DFT results

[HSE06@PBE] MgCdZn2S4 (P3m1, trigonal), +1% (0001) biaxial strain, out-of-plane dimension fixed: theoretical energy band gap = 2.86 eV
[PBE+D3(BJ)] Ga4Te2SeS (P3m1, trigonal) (remark: doubtful: the gap is so narrow that the bands may be inverted): CBM effective mass = 0.11 m_0
[r²SCAN] Al4P3As (Amm2, orthorhombic), uniaxial strain ε = +2.4% along [010]: softest optical mode frequency at q = 0 (negative if unstable) = 96.11 cm^-1, mean high-frequency relative permittivity = 7.572, zero-frequency electronic refractive index (directional average) = 2.752
[GGA-PBEsol] In4GaAlP6 (P3m1, trigonal): CBM effective mass = 0.12 m_0
[GGA-PBE] LiNbO3 (R3m, rhombohedral): ε(0) = 23.7; vs measured: LiNbO3 (R3c): static permittivity 28 (single crystal, 298 K, component along modulating field)
[r²SCAN] GePbCSn (P3m1, trigonal) (remark: doubtful: it includes the strain energy of another functional's geometry): ΔE_f = 0.78 eV/atom
[PBE+U] MnWO4 (P2/c), spins alternating (001) planes: net magnetization = 0.00 μB per atom
[revPBE] HfZrN2 (P-6m2): ΔE_f = -1.77 eV/atom
[MEAM (force field)] MnFe3 (P4/mmm, tetragonal): E − E(Cmmm) = -26.82 meV atom⁻¹
[r2SCAN+D3(BJ)] NbTi3Si2Ge2 (Pm, monoclinic), +1.5% equibiaxial strain in (001) (remark: doubtful: it includes the strain energy of another functional's geometry): elastic strain energy = 8.965 meV atom⁻¹
[PBE+D4] CdMgSSe (P3m1, trigonal), uniaxial strain ε = +0.5% along [1-100]: CBM effective mass = 0.16 m_0
[GGA-PBEsol] Sr4ZrSn3O12 (Pmmm, orthorhombic), P = 2 GPa (remark: doubtful): reciprocal of the direction-averaged inverse hole effective mass = 1.076 m_0
[GGA-PBE] SnGe (Fmmm, orthorhombic), +1.5% shear, axes [010] and [100]: mean distance to the closest neighbouring atom = 2.729 Å, shortest bond length from Ge to its first coordination sphere = 2.598 Å, maximum distance from Ge to its first-shell neighbors = 2.860 Å
[PBE+D3(BJ)] MoReS3Se (Pmm2, orthorhombic), +3.6% shear, axes [001] and [100]: DOS near E_F (about ±0.4 eV) = 0.435 states/eV per atom, elastic strain energy = 5.551 meV atom⁻¹, shear stress σ_s = 2.771 GPa
[PET-OMAD-S (machine-learned potential)] Ni2InBi (Pmn2_1, orthorhombic), +4.5% equibiaxial strain in (010): V/N = 17.4 A^3/atom
[LDA] CoNiSi2 (P4mm, tetragonal): DOS near E_F (about ±0.2 eV) = 0.456 states/eV per atom, ⟨v_F⟩ = 3.443 10⁵ m/s